According to r2SCAN-D4//ωB97X-D3(BJ), the gas-phase DEA channel RhCl2(NH2) + e⁻ → RhCl2⁻ + NH2 (remark: not checked against measurements; a ground state's spin is unsure) has a thermochemical threshold Eth(0 K) of -0.87 eV.

According to DFT (r2SCAN), F in bcc Mo at the Σ = 3 symmetric tilt boundary, GB plane (112), rotation axis [1-10] (segregation site: most compressed Mo, boundary area per solute atom = 0.73 nm²) (remark: this method missed its lab check; the solute relaxes over 1 Å off that site) has a segregation energy ΔE_seg from a bulk Mo substitutional site (negative if bound) of -0.15 eV.

At the B3LYP-D4/C-PCM level, the first intermediate in the aqueous cleavage of the Si-N bond of Si(NH2)-NH at a corner of the cage Si4(NH)6, whose other corners bear H (a cluster model of silicon nitride) by HF2⁻ (3 further explicit waters, etchant at 1 mol/L, associative path; at this point: adduct) shows a Si-N bond distance (bond to the leaving group) of 1.758 Å, a Si–F bond distance (new bond) of 1.718 Å and a bond angle between the newly attached and departing groups of 94 °.

According to HSE06//r2SCAN+rVV10, low (α) cristobalite SiO2(101) with 4.9 nm⁻² single silanols, after F substitution of 0.6 nm⁻² OH (1.63 nm² supercell) has a valence band maximum of the slab relative to vacuum of -9.18 eV and a vacuum-aligned CBM energy of the slab of -1.43 eV.

At the DFT (r2SCAN) level, the Al adatom on Al/Ni-terminated D513 Ni2Al3(01-11) (ideal surface with the energetically preferred termination) (remark: not checked against measurements; this ideal face wouldn't be stable in equilibrium) shows an attempt frequency ν0 (Vineyard) along [100] of 4.3 THz and an imaginary frequency at the top of the migration barrier along [100], given as a positive number of 3.4 THz.

At the ωB97M-V//ωB97X-D3(BJ) level, gaseous Hf(NMe2)2(OH) (name: bis(dimethylamido)(hydroxo)hafnium) (remark: not checked against measurements) shows a first vertical ionization energy of 5.77 eV, an adiabatic ionization energy (AIE) of 5.55 eV, an electron affinity (vertical) of 0.09 eV, an adiabatic electron affinity of 0.26 eV and a vertical detachment energy (VDE) of the anion of 0.54 eV.

At the r2SCAN + Landauer transport level, the N-terminated rock-salt TiN(111) / hcp Ru(0001) junction (stacking from bottom to top, 7:9 coincidence cell, strain ≤ 1.2%, close-packed rows rotated by 19° from one crystal to the next) (remark: this method missed its lab check on sharp joins of pure metals; an idealized interface) shows a Sharvin-corrected specific resistance of 1.21 fΩ m², a mode-averaged reflection probability of electrons injected from the bottom TiN electrode of 60.0 %, a mean reflection coefficient for electrons arriving from the top Ru layer of 69.1 % and a specific Landauer conductance (per unit area) of 0.5331 ×10¹⁵ S/m².

At the HISS level, oxygen vacancy, low-density amorphous InGaZnO4, 5.53 g/cc (N = 168 atoms, sample 1, EF − E_CBM = 0, with respect to ½O2) (remark: a learned potential made the glass; not checked against measurements) shows a minimum formation energy among the sites for charge +2 of 3.32 eV and a minimum formation energy among the sites for charge 0 of 2.91 eV.

At the r2SCAN+rVV10 on rescaled PBEsol geometries level, the (530) face of WSi2 (C11b structure, unreconstructed, vicinal to (110)) (remark: not checked against measurements) shows an E_surf of 2.88 J/m2.

According to transition-state theory on HSE06-D3(BJ)//r2SCAN+rVV10, SnCl4 adsorbed on amorphous Si3N4 with 4.3×10¹⁴ cm⁻² NH2 and 4.3×10¹⁴ cm⁻² NH (1.16 nm² periodic slab, gas held at 10 Pa) (remark: not checked against measurements; one patch of a glass that a learned potential made; the slab has a lower form) has a log10 of the equilibrium fractional coverage by the intact molecule at 250 °C, ignoring reactions of 0.0.

At the PBE0-D3(BJ) level, the gas-phase reaction In(tfac)3 → In(tfac)2 + tfac (tfac: trifluoroacetylacetonato) shows a shortest In-O distance to the leaving group in the reactant geometry of 2.135 Å, a longest indium-oxygen distance to the departing ligand in the reactant of 2.142 Å, a total bond order to the leaving ligand (Wiberg-Mayer analysis) of 0.79, a q_Bader(LG), reactant (LG = leaving group) of -0.70 e and an electronic dissociation energy with fragments kept at their geometries in the reactant of 439 kJ mol⁻¹.

At the ωB97M-V//ωB97X-D3(BJ) level, the electron-attachment-induced cleavage of vapor-phase ZnCl(O2CH) into neutral Zn(O2CH) and the atomic chlorine anion (remark: not checked against measurements) shows a thermochemical threshold Eth(0 K) of 0.83 eV.